a tetragonal CuAlSe2 (101)/cubic BaSnO3 (110) stack was studied in r2SCAN+rVV10, where its interfacial work of separation equals 1.30 J/m^2, its shortest nearest-neighbour distance across the interface equals 1.74 Å and its interface dipole equals 1.07 eV.